B3LYP-D4/C-PCM predicts that the first transition state in the aqueous cleavage of the Si-O bond of Si(NH2)3-OSiH3 (a cluster model of silicon oxynitride) by water (3 further explicit waters, in pure water, associative path; at this point: Si-O forms and H transfer) has a Si-O bond distance (bond to the leaving group) of 1.718 angstrom, a magnitude of the imaginary wavenumber of 501 1/cm, an internuclear distance of the nascent Si–O bond of 2.023 angstrom and an entering group–reaction centre–leaving group angle of 177 °.

r2SCAN+rVV10 predicts that the reaction Si-CH3 + HBr → Si-Br + CH4 of one molecule with one Si-CH3 bond in amorphous hydrogenated silicon carbonitride (a-SiCN:H) containing 39 at.% hydrogen (Si$_{36}$N$_{22}$C$_{28}$H$_{54}$ model) (product formed by breaking one 1.88 Å Si-C bond singled out for a low TS, attacked Si center bearing 1 N and 3 C, outgoing C attached to 3 H and 1 Si with its other bonds 106°, 112° and 116° from the one that breaks) (remark: the glass is a bond-switching model) has a separation between the Si under attack and the incoming molecule's Br of 2.28 angstrom.

HSE06 predicts that L21 Cu$_{2}$InTi (relaxed using the r2SCAN functional) has a Sharvin conductance per unit area through the (001) plane of 0.562 ×10¹⁵ S/m², a Sharvin conductance per unit area through the (110) plane of 0.596 ×10¹⁵ S/m² and a Sharvin conductance per unit area through the (111) plane of 0.636 ×10¹⁵ S/m².

CCSD(T)//ωB97X-D3(BJ) gives the gas-phase dissociative electron attachment e⁻ + Mo(O)Me → MoO + CH3⁻ (remark: not checked against measurements; some of this molecule's thresholds have a large triples correction) a thermochemical threshold E$_{th}$(0 K) of 2.81 eV.